Computed values

compound, symmetry, case, method, remark, result
Ca4 N1 Pd2, "I4/mmm, tetragonal", "fluorine-for-nitrogen substitution, 1 in 5", GGA-PBEsol, -, density of states within about 0.4 eV of the Fermi level 0.454 states/eV per atom
Cr4 V3, "R3m, rhombohedral", "(11-20) slab, 4.0 Å film", HISS, -, work function 4.65 eV
delafossite PdCoO2, "R-3m, rhombohedral", -, CHGNet 0.3.0 (machine-learned potential), -, volume 10.8 Å³ per atom
Ba1 Ga1 Zn1, "P6_3/mmc, hexagonal", "neutral gallium vacancy defect, 24-atom cell", HSE12s, -, density of states within about 0.4 eV of the Fermi level 0.675 states/eV per atom
Ga1 Sc2 Zn1, "Fm-3m, cubic", "(110) slab, 4.7 Å film", WC, doubtful: it includes the strain energy of another functional's geometry, surface energy 1.64 J/m²
palmierite-type Ba3Nb2O8, R-3m, "Ta substituting for Nb, 1 in 4", r²SCAN, doubtful, substitution energy -0.45 eV
Cu2 Ga1 Ni3, "P-3m1, trigonal", "(10-10) slab, 10.3 Å film", GGA-PBEsol, -, work function 4.81 eV
Cl2 Hg1 O2 Pb2, "C2/m, monoclinic", "(010) slab, 9.7 Å film", TASK, -, ionization potential 5.91 eV
Pt2I3Br2Cl, P1, -, B1WC, doubtful: it includes the strain energy of another functional's geometry, energy of mixing from PtI2Br and PtBrCl2 in the C2/c structure 0.134 meV/atom
Ba3 Mn1 O9 Ti2, "P-3m1, trigonal", "neutral titanium on the barium site (site 1 of 2), 45-atom cell", HSE, doubtful: the cell's symmetry or starting geometry may have kept it from a lower structure, computed widest gap near the Fermi level 1.918 eV; computed gap between filled and empty levels 0.745 eV
Mo1 Ta3 W4, "P4/mmm, tetragonal", "niobium-for-tantalum substitution (site 2 of 2), 1 in 12", r2SCAN+SOC, -, density of states within about 0.4 eV of the Fermi level 0.535 states/eV per atom
Ba3 Ca1 Mg2, "P4/mmm, tetragonal", "neutral barium vacancy defect (8-fold site), 24-atom cell, from the pure elements", r²SCAN, -, formation energy 1.64 eV